First-principles data

Task: estimate the r2SCAN-D4//ωB97X-D3(BJ) result for the process C$_4$F$_{10}$(g) + e⁻ → CF$_3$CFCF$_2$CF$_3$⁺(g, rearranged) + F(g) + 2e⁻ (parent molecule: decafluorobutane).
Answer: thermochemical threshold at 0 K 14.24 eV

Q: What does B2GP-PLYP-D3(BJ)//ωB97X-D3(BJ) give for the gas-phase ion-pair formation e⁻ + In(CH2Ph)Cl2 → InCl2⁻ + CH2Ph⁺ + e⁻ (remark: not checked against measurements)?
A: The thermochemical threshold at 0 K is 5.97 eV.

Q: What does PBE0-D3(BJ)//ωB97X-D3(BJ) give for the gas-phase dissociative ionization e⁻ + WF5(OSiMe3) → WF4(OSiMe3) + F⁺ + 2 e⁻ (remark: not checked against measurements)?
A: The thermochemical threshold at 0 K is 22.39 eV.

Q: What does CCSD(T)//ωB97X-D3(BJ) give for the gas-phase dissociative ionization e⁻ + V(SiH3)Cl3 → V(SiH3)Cl2 + Cl⁺ + 2 e⁻ (remark: not checked against measurements; some of this molecule's thresholds have a large triples correction)?
A: The thermochemical threshold at 0 K is 16.53 eV.

Q: What does B2GP-PLYP-D3(BJ)//ωB97X-D3(BJ) give for dissociative electron attachment to gas-phase CH$_2$F$_2$ yielding F⁻ and CH$_2$F (remark: not checked against measurements)?
A: The thermochemical threshold at 0 K is 1.64 eV.

Task: estimate the B2GP-PLYP-D3(BJ)//ωB97X-D3(BJ) result for the gas-phase dissociative electron attachment e⁻ + NiCpH → NiCp + H⁻ (remark: not checked against measurements).
Answer: thermochemical threshold at 0 K 1.67 eV

Task: estimate the ωB97M-V//ωB97X-D3(BJ) result for the gas-phase dissociative ionization e⁻ + CoCl2(NHMe2) → CoCl2 + HNMe2⁺ + 2 e⁻ (remark: not checked against measurements).
Answer: thermochemical threshold at 0 K 9.48 eV

Task: estimate the B2GP-PLYP-D3(BJ)//ωB97X-D3(BJ) result for the gas-phase dissociative electron attachment e⁻ + InH(OMe) → In(OMe) + H⁻ (remark: not checked against measurements).
Answer: thermochemical threshold at 0 K 0.21 eV

Task: estimate the ωB97M-V//ωB97X-D3(BJ) result for electron-impact ion-pair formation from gas-phase RhBr(CO) giving Rh(CO)⁺ and Br⁻ (remark: not checked against measurements).
Answer: thermochemical threshold at 0 K 7.14 eV

Q: What does r2SCAN-D4//ωB97X-D3(BJ) give for the gas-phase dissociative ionization e⁻ + InHI2 → InI2 + H⁺ + 2 e⁻ (remark: not checked against measurements)?
A: The thermochemical threshold at 0 K is 16.17 eV.

Q: What does CCSD(T)//ωB97X-D3(BJ) give for gas-phase negative ion formation via e⁻ + VCl$_3$(SH) → VCl$_2$(SH)⁻ + Cl (remark: not checked against measurements; a large triples correction)?
A: The thermochemical threshold at 0 K is 0.82 eV.

Task: estimate the B2GP-PLYP-D3(BJ)//ωB97X-D3(BJ) result for the gas-phase dissociative electron attachment e⁻ + GaMe(Me-amd) → Ga(Me-amd)⁻ (rearranged) + CH3 (Me-amd: N,N'-dimethylacetamidinato) (remark: not checked against measurements).
Answer: thermochemical threshold at 0 K 1.50 eV